{"formula": "CdGa4Sb4S", "sg": "R3m", "case": "(11-20) surface, 4.3 Å film", "xc": "MACE-MPA-0+D3(BJ) (machine-learned potential)", "surface energy γ [J m⁻²]": 0.54}
{"formula": "W5CrN6", "sg": "P3m1, trigonal", "xc": "HISS", "largest local spin magnetic moment μ_spin [μB]": 2.159}
{"formula": "La3AuAl3", "sg": "C2/m, monoclinic", "case": "neutral gold-on-aluminum antisite defect (Au_Al) (next to 2 Al), 42 atoms per supercell, pure elements as reference", "xc": "HSE06", "remark": "doubtful: it includes the strain energy of another functional's geometry", "defect formation energy [eV]": -0.46}
{"formula": "Sc8Te", "sg": "P-62m, hexagonal", "case": "(10-10) surface, d_slab = 14.5 Å", "xc": "HSE03", "remark": "doubtful: it includes the strain energy of another functional's geometry", "surface energy γ [J m⁻²]": 1.39}
{"formula": "CdRhF6", "sg": "R-3, rhombohedral", "case": "neutral rhodium self-interstitial (Rh_i), 32 atoms per supercell, pure elements as reference", "xc": "PET-OMat-S+D3(BJ) (machine-learned potential)", "defect formation energy [eV]": 0.31}
{"formula": "In3GaTe2Se2", "sg": "Pm, monoclinic", "xc": "HSE06+D3", "computed energy band gap [eV]": 0.95}
{"formula": "Sn3Ge11", "sg": "R3m", "xc": "r2SCAN", "electronic DOS in a window of about ±0.4 eV centered on the Fermi energy [states/eV per atom]": 0.045}
{"formula": "IrRhZnIn", "sg": "P-43m, cubic", "xc": "r2SCAN", "enthalpy of formation [eV/atom]": -0.34}
{"formula": "Ag2H2OFI", "sg": "P21, monoclinic", "case": "neutral silver vacancy (V_Ag) (7-fold site), 28 atoms per supercell, pure elements as reference", "xc": "r2SCAN", "defect formation energy [eV]": 1.23}
{"formula": "CoNi4Cu", "sg": "P4/mmm, tetragonal", "case": "(101) surface, d_slab = 9.6 Å", "xc": "HSE06", "remark": "doubtful: the cells may be in different spin or electronic states, so their differences needn't come from the stated change", "electronic DOS in a window of about ±0.2 eV centered on the Fermi energy [states/eV per atom]": 0.308, "spin polarisation near the Fermi level [%]": -26.12, "largest local spin magnetic moment μ_spin [μB]": 2.180}
{"formula": "Sc2ZrGa2", "case": "(101)-cut slab, ≈12-Å-thick layer with the outermost Ga substituted by In, indices in the ordered crystal's lattice basis", "xc": "PBEsol", "electronic DOS in a window of about ±0.2 eV centered on the Fermi energy [states/eV per atom]": 1.086}
{"formula": "Ti2Ir2CoCuAl2", "sg": "P-4m2, tetragonal", "case": "neutral copper vacancy (V_Cu), 32 atoms per supercell, pure elements as reference", "xc": "r2SCAN", "defect formation energy [eV]": 0.34}